DFT results

the aqueous conversion of [ScCl(H2O)5]²⁺ (octahedral, singlet) to [ScCl(H2O)7]²⁺ (square antiprismatic, singlet) (balanced with H2O(l)) was studied in PBE0-D3(BJ)/SMD//B3LYP-D4 with no outer waters (remark: not checked against measurements), where its standard Gibbs free energy change at 25 °C equals 29.2 kJ/mol.